A Bi-for-Sn substitution (site 1 of 2) in Ag2Cu3NiSn2 [Amm2] (dopant: Bi, 25%) was studied in LDA, where its density of electronic states g(E) within roughly 0.4 eV on either side of the Fermi level equals 0.375 states/eV per atom.
Within PBEsol, the neutral Ti vacancy in TiAl [P-6m2] (36-atom supercell) is found to have a density of electronic states g(E) within roughly 0.4 eV on either side of the Fermi level of 1.034 states/eV per atom.
GaAlInH9 [P3m1] was studied in PBE, where its density of electronic states g(E) within roughly 0.4 eV on either side of the Fermi level equals 0.085 states/eV per atom.
A N-for-O substitution in CuO [P42/mmc] (1/16 substitution) was studied in LDA, where its density of electronic states g(E) within roughly 0.4 eV on either side of the Fermi level equals 0.534 states/eV per atom.
Within WC, TiBiFe2O6 [R3] (remark: not the ground state; doubtful) is found to have a density of electronic states g(E) within roughly 0.4 eV on either side of the Fermi level of 0.482 states/eV per atom and a spin polarization near EF of -77.07 %.
Within rev-vdW-DF2, Ru5Pt [P-6m2] (+1.5% biaxial strain in the (0001) plane) is found to have a density of electronic states g(E) within roughly 0.4 eV on either side of the Fermi level of 0.987 states/eV per atom.
A neutral O interstitial in Na6HgSb [P-6m2] (24-atom cell) was studied in PBEsol, where its density of electronic states g(E) within roughly 0.4 eV on either side of the Fermi level equals 0.332 states/eV per atom.
Within PBEsol, Ti3MoSi4 [Pmmm] (under -1.5% of biaxial strain in the (010) plane (on the ordered crystal's own axes)) is found to have a density of electronic states g(E) within roughly 0.4 eV on either side of the Fermi level of 0.608 states/eV per atom.
Within AM05, L12 PdPt3 (remark: doubtful) is found to have a density of electronic states g(E) within roughly 0.4 eV on either side of the Fermi level of 1.551 states/eV per atom.
A neutral Ru antisite on the Cu site in BaCuRuAs2 [I-4m2] (25-atom supercell) was studied in PBEsol, where its density of electronic states g(E) within roughly 0.4 eV on either side of the Fermi level equals 0.711 states/eV per atom.
Within PBEsol, TaVO4 [Cmmm] is found to have a density of electronic states g(E) within roughly 0.4 eV on either side of the Fermi level of 0.506 states/eV per atom, a spin polarization near EF of 87.87 % and a max. atomic spin moment ms of 1.364 μB.
A Si-for-Al substitution (next to 8 Al and 4 Mo) in NbMoAl6 [P4/mmm] (1/24 substitution) was studied in PBEsol, where its density of electronic states g(E) within roughly 0.4 eV on either side of the Fermi level equals 0.359 states/eV per atom.
The neutral F interstitial in Si3C2 [R-3m] (40-atom supercell) was studied in r²SCAN+rVV10, where its density of electronic states g(E) within roughly 0.4 eV on either side of the Fermi level equals 0.087 states/eV per atom.
YPtCu4 [F-43m] was studied in PBE, where its density of electronic states g(E) within roughly 0.4 eV on either side of the Fermi level equals 0.484 states/eV per atom.
Within TPSS, a Na-for-Hf substitution in HfTi2C3 [P-3m1] (1/4 substitution) is found to have a density of electronic states g(E) within roughly 0.4 eV on either side of the Fermi level of 0.274 states/eV per atom.
Within LDA, the neutral S vacancy (site 3 of 3) in WVS3Se [P3m1] (24-atom supercell) is found to have a density of electronic states g(E) within roughly 0.4 eV on either side of the Fermi level of 0.292 states/eV per atom.